Simulation summary

According to PBEsol, Zn$_{3}$PbHgS$_{3}$Te$_{2}$ [Cm, #8] has an electron effective mass of 0.27 electron masses.
According to r²SCAN, MgVFe4 [F-43m] (remark: doubtful) has a magnetic moment of 1.16 μB per atom.
According to PBEsol+DMFT, Pd$_{5}$CuTi$_{2}$ [I4/mmm, #139] has a largest lasting moment of a d shell in the paramagnet of 0.521 μB, a largest instantaneous moment of a d shell of 1.655 μB and a mass enhancement of the quasiparticles of 1.406.
According to PBEsol, cubic HfCaF$_{6}$ has a volume of 19.1 Å³ per atom.
According to BLYP, Ga$_{4}$BAs$_{3}$Sb$_{2}$ [R3m, #160] (in the unit cell of Al$_{4}$BAs$_{3}$Sb$_{2}$) has a density of states within about 0.2 eV of the Fermi level of 0.060 states/eV per atom.
According to TASK, PtF$_{2}$Br$_{2}$ [Cmmm, #65] has an electron effective mass of 0.77 electron masses.
At the MACE-MPA-0 (machine-learned potential) level, MgAgAsS$_{4}$ [I-4, #82] shows a shear modulus (Hill average) of 12.67 GPa, a Young's modulus (Hill average) of 32.29 GPa, an elastic constant C11 of 45.42 GPa, an elastic constant C12 of 22.08 GPa, an elastic constant C13 of 17.41 GPa and an elastic constant C33 of 24.20 GPa.
At the LDA level, CdHgS2 [P-4m2] (at 8 GPa) shows a calculated smallest direct gap of 0.254 eV.
According to PBEsol, LiBa2AgP2 [P-6m2] has an electron effective mass of 0.45 electron masses.
According to HSE06, Ag2SiSe3 [P21/c] (-2.4% uniaxial strain along [010]) has a calculated smallest direct gap of 1.907 eV, an energy relative to the unstrained cell of 1.526 meV/atom and a uniaxial stress, positive in tension of -0.821 GPa.
According to PBEsol, Be$_{4}$CdMgTe$_{6}$ [P3m1, #156] has a hole mass (harmonic mean over directions) of 0.385 m_e, a shear modulus (Hill average) of 24.93 GPa, a Young's modulus (Hill average) of 64.14 GPa, an elastic constant C11 of 84.71 GPa and an elastic constant C12 of 29.24 GPa.
At the PBEsol level, W$_{2}$GaAlSc$_{2}$O$_{12}$ [P-3, #147] shows a calculated band gap of 2.26 eV.
At the PET-OMat-S (machine-learned potential) level, CuPt$_{3}$Ti$_{4}$ [Pmmm, #47] shows a lowest optical phonon at the zone centre (negative if imaginary) of 49.58 cm⁻¹.
According to HSE06, MgAs$_{2}$O$_{6}$ [C2/m, #12] has a volume of 12.6 Å³ per atom.
According to r²SCAN, InAl4N4As [R3m] has a volume of 13.4 Å³ per atom.
At the PBEsol level, FeCr$_{2}$ [Cmcm, #63] shows a bulk modulus of 249 GPa.